Simulation summary

Compound	Symmetry	System	Theory	Remark	Result
RuCp2 adsorbed on α-cristobalite SiO2(101) with 4.9 Si-CH3 per nm²	-	coverage 0.61 × 10¹⁴ cm⁻², molecular state	HSE06-D3//r2SCAN+rVV10	not checked against measurements	adsorption energy (negative if bound) -0.59 eV
MoF₆* → MoF₅* + F* on Mo(110) with 10.7 × 10¹⁴ F atoms/cm² present beforehand	-	supercell area of 1.12 nm²	harmonic transition-state theory on RPBE//rev-vdW-DF2	the layer rearranges into a higher form than its reference, and a lower one may exist; the layer has a lower arrangement that the search missed; DFT didn't follow the whole path; may be too fast, as any rise to the separated fragments isn't counted	log10 of the forward rate constant in s⁻¹ at 200 °C 7.1; log10 of the forward rate constant in s⁻¹ at 300 °C 8.0; log10 of the forward rate constant in s⁻¹ at 400 °C 8.6
amorphous HfO₂ surface bearing 6.7 OH groups per nm²	-	reaction O-H* + HfCp(NMe2)3 → O-Hf(C5H5)(NMe2)2* + HNMe2 (HfCp(NMe2)3 = (cyclopentadienyl)tris(dimethylamido)hafnium) at a full inhibitor layer of bis(dimethylamino)dimethylsilane (bound by SiMe2(NMe2)2 + H* → SiC4H12N* + C2H7N; 1.7 per nm²), less one molecule per cell,, surface cell area 1.19 nm²	rev-vdW-DF2//r2SCAN+rVV10	not checked against measurements; one patch of a glass that a learned potential made	reaction energy before product desorption, relative to the separated reactants -1.12 eV; reaction energy between isolated reactants and isolated products -0.97 eV
bare Ru(0001) surface	-	ordered monolayer of the carboxylic acid C13H23F3O2 (R-COOH → RCOO* + ½ H2, R = 12,12,12-trifluorododecyl), 1-molecule cell, 3.17 molecules/nm²	rev-vdW-DF2	not checked against measurements	per-molecule reaction energy ΔE_r (from the uncoated surface and gaseous reactant, ΔE_r < 0 favorable) -2.24 eV; grafting energy per unit area from the vapour onto the ungrafted surface (negative = favourable) -7.1 eV/nm²; work function of the bare surface 5.34 eV
AlHF₂ on Al/Co-terminated CoAl(110)	-	-	detailed balance with unit sticking on optB88-vdW//rev-vdW-DF2	the same calculation in rev-vdW-DF2 missed its lab check on binding energies	base-10 logarithm of the desorption rate constant in s⁻¹ at 200 °C -10.1; base-10 logarithm of the desorption rate constant in s⁻¹ at 300 °C -5.4; base-10 logarithm of the desorption rate constant in s⁻¹ at 400 °C -2.2
O-vacancy defect near the interface of an amorphous Al₂O₃ film on amorphous InGaZnO₄	-	z = 0.7 Å into a-InGaZnO₄ (z = 0 at interface 2), bonding neighbors: 1 Al, 1 Ga, 1 In	r²SCAN	one site in one model; not converged with the cell's size; a lower structure may be missing; the same calculation in HSE06 missed its lab check	U_eff (q = +1) -2.18 eV
a-InGaZnO₄ cooled at a rate of 270 × 10¹² K/s	-	O atom (of a hydroxyl; neighbours Ga at 1.92 Å (which has 4 O), Zn at 2.17 Å (4 O), In at 2.19 Å (6 O); H at 0.989 Å; 0.99 Å from the defect) at interstitial H (charge +1; as a hydroxyl; nearest metals Ga at 2.4 Å, Zn at 2.6 Å, Ga at 2.6 Å, In at 2.7 Å and In at 2.7 Å)	HSE06 on r2SCAN geometries	such values missed their lab check; a learned potential made the glass	NQCC C_Q for ¹⁷O -4.38 MHz; EFG tensor asymmetry 0.61
reaction [Ga(H₂O)₆]³⁺ + C₂O₄²⁻ ⇌ [Ga(C₂O₄)(H₂O)₄]⁺ + 2 H₂O in aqueous solution	-	ligand, in any protonation state: oxalate	ωB97M-V/SMD//B3LYP-D4 with no outer waters	this method missed its lab check; the method's mean absolute error on like measurements is 8.1 log units	log10 of the complex formation constant at 25 °C 24.5; Δ_rG⦵(25 °C) -139.9 kJ/mol
gaseous HfOBr	-	name: bromooxohafnium	CCSD(T)//ωB97X-D3(BJ)	not checked against measurements	vertical IE 7.62 eV; ionization energy (adiabatic) 7.56 eV; vertical electron affinity (VEA) 2.06 eV; electron affinity (adiabatic) 2.16 eV; vertical electron detachment energy of the anion 2.22 eV
amorphous phase of In-Ga-Zn-O with 1:3:6 cation stoichiometry	-	hydroxyl's H at interstitial H (charge -1; with two electrons trapped on metals)	LAK on r2SCAN geometries	such values missed their lab check, which had only other elements; a learned potential made the glass; some sites may ionize in a larger cell; some sites include a lasting rearrangement of the glass; most sites are probably less stable than at charge +1	arithmetic mean of the ²H C_Q magnitudes at 16 sites 0.246 MHz; magnitude of the ²H NQCC C_Q, lowest of 16 sites 0.182 MHz; maximum magnitude of the ²H quadrupolar coupling constant C_Q over 16 sites 0.303 MHz; site-to-site variation in the absolute ²H quadrupole coupling constant C_Q (1σ, 16 sites) 0.037 MHz; arithmetic mean of the ²H C_Q magnitudes at the 6 sites where the O carrying the H is bound to 1 Ga and 2 Zn 0.238 MHz; size of the quadrupole coupling C_Q of ²H (mean over the 3 sites where its O is bonded to 2 Zn) 0.246 MHz
clean Si(001)-(2×1) under +1.5% biaxial strain	-	reaction Si2H6(g) → Si2H5* + H* (dissociative adsorption) at the two atoms of one dimer (bare Si and bare Si), 2.44 nm² supercell	HSE06-D3(BJ)//r2SCAN+rVV10	r2SCAN+rVV10 missed its lab check on barriers	energy barrier measured from the adsorbed state 0.22 eV; E_TS relative to separated reactants -0.60 eV; E_a,rev 2.10 eV; ΔE‡_overall, largest rise from any state to a subsequent one 0.22 eV
an extra Pb atom in porous organosilicate glass (SiCOH) with two methyl groups to three Si	-	charge 0, mean over cells' lowest sites	PBEsol on r2SCAN geometries	not checked against measurements; the glass is a bond-switching model	incorporation energy with respect to bulk Pb 2.50 eV; E_sol vs. isolated Pb atom -0.85 eV
polar orthorhombic (Pca2_1) Hf₀.₅Zr₀.₅O₂, Al on 6.25% of cation sites, Y on 6.25% of cation sites, compensating O vacancies on 3.12% of O sites	-	zero stress, one Hf₁₄Zr₁₄Al₂Y₂O₆₂ special quasirandom structure (SQS)	LDA	not checked against measurements	mean high-frequency relative permittivity 5.15
free pair of neutral cesium and mercury atoms	-	head-on impact, CM-frame energies, lowest electronic state obtained	scalar-relativistic CCSD(T)	not checked against measurements	r_min at 1 eV 2.833 Å; r_min at 3 eV 2.424 Å; r_min at 10 eV 1.985 Å; r_min at 30 eV 1.643 Å; r_min at 100 eV 1.315 Å; r_min at 300 eV 1.052 Å
thermally driven ALD of RuSi (pulse order: Ru₃(CO)₁₂, Si₂H₆) on the CsCl-type RuSi(110) surface terminated by ruthenium and silicon	-	doses: 10 Pa for 2 s then 100 Pa for 10 s, with 5 s purges	a mean-field microkinetic model on RPBE//rev-vdW-DF2 (worse than guessing on published processes)	this model missed its lab check; growth from the precursor alone may be false; the model has no sink for the precursor's carbon, so any that stays limits growth; unlimited, CVD-like growth from an endless supply of gas, with solid C favoured	net areal density of Ru atoms added per cycle at 100 °C 12 atoms/nm²; net areal density of Si atoms added per cycle at 100 °C 10 atoms/nm²
bare (0001) surface of β-Si₃N₄	-	band of the C-H stretch of CH2 bonded to C and N (the highest in wavenumber of 3 such; 2 modes per cell) at the reacting site after the step Hf(NEtMe)4 → Hf(NEtMe)3* + NEtMe*, 1.5 nm² surface cell	PBEsol	such values missed their lab check in r2SCAN+rVV10; the product may have lower forms	intensity-weighted centroid of the harmonic frequencies 2989 cm⁻¹
non-crystalline In-Ga oxide of metal composition In:Ga = 3:1	-	O atom (bonded to 3 In and 1 Ga; 2.99 Å from the defect) at an O vacancy (charge +2; the missing O was bonded to 3 In and 1 Ga; nearest metals In at 2.2 Å, Ga at 2.3 Å, In at 2.3 Å, In at 2.8 Å and Ga at 3.1 Å)	r²SCAN	such values missed their lab check; a learned potential made the glass	NQCC C_Q for ¹⁷O 2.92 MHz; EFG tensor asymmetry 0.61
an O vacancy near the interface of orthorhombic Hf0.5Zr0.5O2(100) on amorphous SiO2	-	1.8 Å into the amorphous SiO2 from interface 1, total charge 0, reaction: Si-Si + a free H atom → Si• + H-Si, or a bridge of H	HSE06	one path at one site in one model; an end point may not be fully relaxed; may include a change elsewhere in the stack; not checked against measurements	forward barrier height 0.06 eV
TaC (tantalum carbide)	Fm-3m	random substitution of tantalum by aluminum, c = 5.8/100 per lattice site, or 12% relative to Ta sites only	PBEsol	-	Fermi-level DOS per atom 0.28 states/(eV atom)
elementary step CF₃C(O)CC(CF₃)O* + * → CC(CF₃)O* + CF₃CO* on Ir(111)	-	-	harmonic transition-state theory on optB88-vdW//rev-vdW-DF2	the same calculation in rev-vdW-DF2 missed its lab check on barriers	log10 of the forward rate constant in s⁻¹ at 200 °C 5.9; log10 of the forward rate constant in s⁻¹ at 300 °C 7.1; log10 of the forward rate constant in s⁻¹ at 400 °C 7.9; base-10 logarithm of the per-site reverse rate constant in s⁻¹ at 300 °C and unit coverages 5.3
third intermediate in the aqueous cleavage of the Si-N bond of Si(NH2)3-NHSi(NH2)3 (a cluster model of silicon nitride) by water (helped by H3PO4)	-	3 further explicit waters, etchant at 1 mol/L, associative path; at this point: adduct	B3LYP-D4/C-PCM	-	Si–N_LG distance (LG: leaving group) 2.030 Å; Si–O bond distance (new bond) 1.656 Å; angle θ between the newly formed bond and the bond to the leaving group (LG) 91 deg
tetragonal PbTiO3	P4mm	P on O's site, on the 1b site with 1 Ti neighbours at a mean 1.76 Å	HSE06	-	nearest-neighbor P-O distance (charge state +7) 1.54 Å; Δr(P) from the lattice site, q = +7 2.56 Å; nearest-neighbor P-Ti distance (charge state -1) 2.25 Å; Δr(P) from the lattice site, q = -1 0.12 Å
amorphous phase of In-Ga-Zn-O with 1:3:2 cation stoichiometry	-	O atom (bonded to 2 Ga and 1 Zn at 1.81 to 2.07 Å), pristine structure from quench run 2	HSE06 on r2SCAN geometries	such values missed their lab check; a learned potential made the glass	NQCC C_Q for ¹⁷O 4.84 MHz
gaseous TeOBr	-	name: bromooxotellurium	ωB97X-D3(BJ)	-	interatomic distance d(Te-O) 1.792 Å; interatomic distance d(Te-Br) 2.473 Å; Br–Te–O valence angle 104 deg